{"compound": "rock salt NSc", "space_group": "Fm3̄m", "system": "+1.5% biaxial strain in the (110) plane", "method": "hybrid DFT (HSE06)", "volumetric mass density [g/cm³]": 4.229, "mean nearest-neighbor separation [angstrom]": 2.255, "smallest first-neighbour distance of nitrogen [angstrom]": 2.255, "longest N–neighbour distance in the first coordination sphere [angstrom]": 2.278, "strain along the (110) plane normal [%]": -0.606, "lab value": "unstrained NSc (Fm-3m): density 4.2 g/cm³"}
{"compound": "LiPS", "space_group": "P2₁/m", "method": "rev-vdW-DF2", "volumetric mass density [g/cm³]": 2.090, "mean nearest-neighbor separation [angstrom]": 2.206, "cell parameter a [angstrom]": 4.385, "b [angstrom]": 3.698, "lattice constant c [angstrom]": 6.885, "conventional unit cell angle β [°]": 94.91}
{"compound": "BaBiSr", "space_group": "I4/mmm", "method": "DFT (r2SCAN)", "volumetric mass density [g/cm³]": 5.792, "mean nearest-neighbor separation [angstrom]": 3.467, "cell parameter a [angstrom]": 5.154, "lattice constant c [angstrom]": 18.73, "average of the 9 shortest interatomic distances from the Bi site [angstrom]": 3.660}
{"compound": "Ti₇W₅", "space_group": "Cmmm", "method": "DFT (r2SCAN)", "volumetric mass density [g/cm³]": 10.56, "mean nearest-neighbor separation [angstrom]": 2.720, "cell parameter a [angstrom]": 6.439, "b [angstrom]": 19.14, "lattice constant c [angstrom]": 3.202, "d_avg (Ti site to first-shell neighbours) [angstrom]": 2.962}
{"compound": "C₂Si₂Ta₃Ti", "space_group": "P3m1", "method": "DFT (r2SCAN)", "volumetric mass density [g/cm³]": 10.32, "mean nearest-neighbor separation [angstrom]": 2.294, "cell parameter a [angstrom]": 3.159, "lattice constant c [angstrom]": 12.48, "average of the 6 shortest interatomic distances from the Si site [angstrom]": 2.650}
{"compound": "Pt4FeZn3", "space_group": "I4/mmm", "method": "DFT (r2SCAN)", "volumetric mass density [g/cm³]": 15.12, "mean nearest-neighbor separation [angstrom]": 2.660, "cell parameter a [angstrom]": 4.019, "lattice constant c [angstrom]": 14.05, "average of the 12 shortest interatomic distances from the Fe site [angstrom]": 2.717}
{"compound": "S₈Ta₉", "space_group": "P1", "method": "DFT (r2SCAN)", "volumetric mass density [g/cm³]": 10.27, "mean nearest-neighbor separation [angstrom]": 2.512, "cell parameter a [angstrom]": 6.701, "b [angstrom]": 6.942, "lattice constant c [angstrom]": 6.966, "d_avg (Ta site to first-shell neighbours) [angstrom]": 2.694}
{"compound": "HfO₄Si", "space_group": "Cmmm", "method": "hybrid DFT (HSE06)", "volumetric mass density [g/cm³]": 7.465, "mean nearest-neighbor separation [angstrom]": 1.840, "cell parameter a [angstrom]": 6.297, "b [angstrom]": 6.492, "lattice constant c [angstrom]": 2.945, "average of the 6 shortest interatomic distances from the Si site [angstrom]": 1.834, "lab value": "HfO4Si (hafnon, zircon type, I41/amd): density 7 g/cm³"}
{"compound": "Co5Au", "space_group": "Cmmm", "method": "DFT (r2SCAN)", "volumetric mass density [g/cm³]": 11.35, "mean nearest-neighbor separation [angstrom]": 2.484, "cell parameter a [angstrom]": 3.694, "b [angstrom]": 10.52, "lattice constant c [angstrom]": 3.703, "average of the 12 shortest interatomic distances from the Co site [angstrom]": 2.563}
{"compound": "MnPd₇", "space_group": "I4/mmm", "method": "DFT-PBEsol", "volumetric mass density [g/cm³]": 11.50, "mean nearest-neighbor separation [angstrom]": 2.729, "cell parameter a [angstrom]": 5.458, "lattice constant c [angstrom]": 7.755, "average of the 12 shortest interatomic distances from the Pd site [angstrom]": 2.733}
{"compound": "Al₂SSeTe", "space_group": "P1", "system": "P1 order with 62% unlike pairs", "method": "DFT (r2SCAN)", "volumetric mass density [g/cm³]": 3.635, "mean nearest-neighbor separation [angstrom]": 2.376, "cell parameter a [angstrom]": 6.903, "b [angstrom]": 7.002, "lattice constant c [angstrom]": 8.762}
{"compound": "C₂Mo₂Ta", "space_group": "R3̄m", "method": "DFT (r2SCAN)", "volumetric mass density [g/cm³]": 11.03, "mean nearest-neighbor separation [angstrom]": 2.138, "cell parameter a [angstrom]": 3.055, "lattice constant c [angstrom]": 22.18, "average of the 6 shortest interatomic distances from the Ta site [angstrom]": 2.210}
{"compound": "Sb₂U", "space_group": "Pa3̄", "method": "DFT-PBEsol", "volumetric mass density [g/cm³]": 8.239, "mean nearest-neighbor separation [angstrom]": 2.930, "cell parameter a [angstrom]": 7.295, "minimum U–neighbor distance d_min [angstrom]": 3.053, "lab value": "Sb2U (tetragonal, P4/nmm): density 10.04 g/cm³"}
{"compound": "Fe3PtPd4", "space_group": "Pmmm", "method": "DFT-PBEsol", "volumetric mass density [g/cm³]": 11.97, "mean nearest-neighbor separation [angstrom]": 2.638, "cell parameter a [angstrom]": 2.700, "b [angstrom]": 5.356, "lattice constant c [angstrom]": 7.560, "average of the 12 shortest interatomic distances from the Pd site [angstrom]": 2.684}
{"compound": "GeK₂PbS₄Sn", "space_group": "Cm", "method": "DFT (r2SCAN)", "volumetric mass density [g/cm³]": 4.131, "mean nearest-neighbor separation [angstrom]": 2.677, "cell parameter a [angstrom]": 16.98, "b [angstrom]": 3.953, "lattice constant c [angstrom]": 8.269, "conventional unit cell angle β [°]": 118.8}
{"compound": "AgFeNi₂", "space_group": "P4/mmm", "method": "DFT-PBEsol", "volumetric mass density [g/cm³]": 9.590, "mean nearest-neighbor separation [angstrom]": 2.481, "cell parameter a [angstrom]": 2.626, "lattice constant c [angstrom]": 7.056, "average of the 12 shortest interatomic distances from the Ni site [angstrom]": 2.586}